## BN (space group F-43m), intrinsic-type stacking fault on the (111) plane, 3% compressive strain normal to the plane, including the work done against the constant normal stress
DFT-r2SCAN results
expansion normal to the fault plane: 0.042 Å
electron potential energy discontinuity at the fault, positive if higher on the cation-face side: 0.091 eV

## an O vacancy near the interface of amorphous Al2O3 on amorphous SiO2, 6.1 Å into the amorphous SiO2 from interface 1, total charge 0, reaction: among the atoms of Si-Si + H2, a step that breaks H-H and forms Si-H and Si-H
HSE06 + transition-state theory with a kT/h prefactor results
remark: one path at one site in one model; a more direct path may be much lower; may include a change elsewhere in the stack; not checked against measurements
decadic logarithm of the forward rate constant in 1/s, corrected for zero-point energy, at 125 °C: -0.5
decadic logarithm of the forward rate constant in 1/s, corrected for zero-point energy, at 400 °C: 5.2
common logarithm of the zero-point-corrected back-reaction rate in s⁻¹ at 125 °C: -36.5
common logarithm of the zero-point-corrected back-reaction rate in s⁻¹ at 400 °C: -16.1

## amorphous SiO2 film surface with an areal OH density of 4.1/nm², reaction O-H* + Ta(NtBu)(NMe2)3 → O-Ta(NtBu)(NMe2)2* + HNMe2 (Ta(NtBu)(NMe2)3 = (tert-butylimido)tris(dimethylamido)tantalum), 1.45 nm² of surface per supercell
optB88-vdW//r²SCAN+rVV10 results
remark: not checked against measurements; one patch of a glass that a learned potential made; the slab has a lower form
ΔE_rxn (separated reactants → adsorbed products): -2.30 eV
ΔEr for non-interacting reactants going to non-interacting products: -1.52 eV
overall reaction energy, separated reactants to separated products (annealed surface): -1.68 eV
energy required to desorb the gaseous product: 0.79 eV

## AuMg2 (space group Pnma), r2SCAN-relaxed structure, b < a < c
r²SCAN + Boltzmann transport with a constant mean free path results
remark: this method missed its lab check; the bands' parts of the mean Hall coefficient nearly cancel, so unequal scattering could change even its sign
effective carrier density derived from the magnitude of the averaged Hall coefficient at 295 K: 16.8 ×10²² cm⁻³
Hall mobility per nm of mean free path at 295 K: 0.344 cm² V⁻¹ s⁻¹

## the gas-phase dissociative electron attachment e⁻ + PhCN → C7H4N⁻ (SMILES N#Cc1[c]cccc1) + H, parent molecule: benzonitrile
r²SCAN-D4//ωB97X-D3(BJ) results
remark: not checked against measurements
thermochemical threshold at 0 K: 2.92 eV

## substitutional N on the O site in amorphous In-Ga-O (In:Ga = 1:1), O site originally coordinated by two Ga (1.82, 2.01 Å) and two In (2.16, 2.20 Å), Fermi level at the CBM, relative to ½N2 and ½O2
DFT-HSE06 results
remark: a learned potential made the glass; not checked against measurements, and a related check on crystals missed; one site in one model; includes a lasting rearrangement of the glass
energy required to form the defect in charge state -1: 4.08 eV

## elementary step TiCl* → Ti* + Cl* on C49-TiSi2(021) with Si termination (cell axes a < c < b)
harmonic transition-state theory on r²SCAN+rVV10//rev-vdW-DF2 results
remark: the same calculation in rev-vdW-DF2 missed its lab check on barriers; the surface itself rearranges
log₁₀ of the forward rate constant kf (s⁻¹) at 200 °C: -2.4
log₁₀ of the forward rate constant kf (s⁻¹) at 300 °C: 0.1
log₁₀ of the forward rate constant kf (s⁻¹) at 400 °C: 1.9
log10 of the site-normalized backward rate constant in s⁻¹ at unit coverages, 300 °C: 6.7

## bare Rh(111) surface, surface Rh atom (bonded to 9 Rh, and to S of the adsorbate; 0.1 Å above the adsorbate-free surface's top heavy atom; one of 2 alike) beside reacted EtSH (split into C2H5S (on Rh) and H (on Rh)), adsorbed at a surface density of 1.01 × 10¹⁴ per cm²
r²SCAN ΔSCF on r²SCAN+rVV10 geometries results
remark: its lab check passed, but had no case like this; other products may be lower
Rh 3d5/2 core-electron binding energy (CEBE) from EF on a scale anchored to one measured line: 307.05 eV
ΔEB(Rh 3d5/2) relative to the substrate line: -0.17 eV
initial-state part of BE(Rh 3d5/2) − BE(substrate Rh 3d5/2): -0.32 eV
Rh 3d5/2 final-state shift vs. the substrate line: 0.15 eV